Computed values

1. ThPd2Si2 (I4/mmm, tetragonal): DFT (r2SCAN) ε_1 at 633 nm 2.3, absorptive part ε_2 of the complex permittivity for 633 nm light 17